DFT results

Within HISS, monoclinic ZrSi3S8 (C2/m, no. 12) (remark: doubtful: it includes the strain energy of another functional's geometry) is found to have an E − E(P-3m1 ordering) of -0.232 meV per atom.